First-principles data

[r2SCAN] orthorhombic CaIn₄LaPd₂ (No. 38): total magnetic moment per atom = 0.00 μB per atom
[HSE06+D3] tetragonal InS₃Sc (No. 141): total magnetic moment per atom = 0.00 μB per atom
[r2SCAN] hexagonal Ga₄Pd₆Sr (No. 187): total magnetic moment per atom = 0.00 μB per atom
[vdW-DF-cx] trigonal Bi₂In₂Te₅ (No. 164): total magnetic moment per atom = 0.00 μB per atom
[r2SCAN+rVV10] tetragonal Ni₂P₂Sr (No. 139): total magnetic moment per atom = 0.00 μB per atom
[r2SCAN] cubic Co₂Nb₃Si (No. 227): total magnetic moment per atom = 0.40 μB per atom
[r2SCAN+rVV10] cubic GaHg₁₂ (No. 204): total magnetic moment per atom = 0.00 μB per atom
[HSE06] HoSc(BO3)2 (R-3) (remark: 4f moments left out): total magnetic moment per atom = 0.00 μB per atom